Si-I, Se(Si)–Ga(Si) pair, net spin moment: 0 μB for charge +1, 1 μB for charge 0 / HISS (remark: such values missed their lab check) / vertical emission energy for radiative electron capture at charge state +1 0.14 eV / vertical photoionization energy for electron emission from charge state 0 0.22 eV / vertical transition energy for radiative hole capture, initial charge state 0 1.20 eV / vertical optical transition energy for hole ionization at q = +1 1.28 eV
3C-SiC (F-43m), Mg on Si's site, net spin 3 μB at charge +1 and 2 μB at charge 0 / HISS (remark: such values missed their lab check) / vertical emission energy for radiative electron capture at charge state +1 1.61 eV / vertical photoionization energy for electron emission from charge state 0 2.48 eV / vertical transition energy for radiative hole capture, initial charge state 0 0.27 eV / vertical optical transition energy for hole ionization at q = +1 1.14 eV
α-quartz SiO2 (P3221), Na(i)–Ge(Si) pair, total magnetic moment 1 μB for q = 0 and 0 μB for q = -1, metastable configuration at q = -1 / DD-r²SCAN (remark: one charge is never the lowest (negative U); such values missed their lab check) / vertical emission energy for radiative electron capture at charge state 0 1.22 eV / vertical photoionization energy for electron emission from charge state -1 5.16 eV / vertical transition energy for radiative hole capture, initial charge state -1 5.42 eV / vertical optical transition energy for hole ionization at q = 0 9.36 eV
3C-GaP, Mo(Ga) defect, net spin moment: 1 μB for charge 0, 0 μB for charge -1 / DD-r²SCAN (remark: such values missed their lab check) / vertical emission energy for radiative electron capture at charge state 0 0.79 eV / vertical photoionization energy for electron emission from charge state -1 0.96 eV / vertical transition energy for radiative hole capture, initial charge state -1 1.40 eV / vertical optical transition energy for hole ionization at q = 0 1.57 eV
ordered Hf0.5Zr0.5O2 (Pc), Fe(Hf) defect, net spin moment: 5 μB for charge +1, 6 μB for charge 0 / DD-r²SCAN (remark: the same atoms are lower as another defect; the spin is unsure; such values missed their lab check) / vertical emission energy for radiative electron capture at charge state +1 4.20 eV
m-HfO2, Lu(Hf)–F(O) pair, oxygen site having 3 hafnium neighbours, mean distance 2.08 Å, excess of spin-up over spin-down worth 1 μB at charge +1 and 0 μB at charge 0 / HISS (remark: such values missed their lab check) / vertical emission energy for radiative electron capture at charge state +1 4.34 eV
hexagonal La2O3, C(O) defect, total magnetic moment 1 μB for q = +3 and 2 μB for q = +2, metastable configuration at q = +3 / r2SCAN (remark: one charge is never the lowest (negative U); the host also self-traps holes; such energies were too low in their lab check) / vertical transition energy for radiative hole capture, initial charge state +2 0.21 eV / vertical optical transition energy for hole ionization at q = +3 2.35 eV
cassiterite (SnO2), Re at the Sn position, net spin 0 μB at charge +3 and 1 μB at charge +2 / DD-r²SCAN (remark: such values missed their lab check) / vertical emission energy for radiative electron capture at charge state +3 2.20 eV / vertical optical transition energy for hole ionization at q = +3 1.79 eV
wurtzite AlN, Re(Al) defect, net spin moment: 0 μB for charge +4, 1 μB for charge +3 / HISS (remark: an unsure charge correction; such values missed their lab check) / vertical emission energy for radiative electron capture at charge state +4 5.43 eV / vertical optical transition energy for hole ionization at q = +4 1.19 eV
alpha-Al2O3 (R-3c), interstitial W, net spin 1 μB at charge -1 and 0 μB at charge -2 / HISS (remark: one charge is never the lowest (negative U); such values missed their lab check) / vertical emission energy for radiative electron capture at charge state -1 0.68 eV / vertical photoionization energy for electron emission from charge state -2 2.92 eV / vertical transition energy for radiative hole capture, initial charge state -2 6.53 eV / vertical optical transition energy for hole ionization at q = -1 8.77 eV
cubic Y2O3 (Ia-3), N(O) defect, net spin moment: 1 μB for charge 0, 0 μB for charge -1 / HISS (remark: the host also self-traps holes; such values missed their lab check) / vertical transition energy for radiative hole capture, initial charge state -1 2.05 eV / vertical optical transition energy for hole ionization at q = 0 4.35 eV